Simulation summary

monoclinic Ir2Ni6GeSi3 (Pm, no. 6); vdW-DF-C09 (remark: doubtful: it includes the strain energy of another functional's geometry); formation energy -0.50 eV atom⁻¹
tetragonal GeSi3 (P-4m2, no. 115); rSCAN; calculated smallest valence-to-conduction band gap at the same k-point 0.856 eV